DFT (PBEsol) run on Ba2ZrTiO6 [Fm-3m], pressurized to 6 GPa finished: enthalpy difference with respect to the Pmm2 structure = -18.08 meV/atom
PET-OMat-S+D3(BJ) (machine-learned potential) run on CsCdF3 [Pm-3m], on the lattice of CsPbF3 (remark: without LO-TO splitting) finished: highest phonon wavenumber at q = 0 (without LO–TO splitting) = 186 cm-1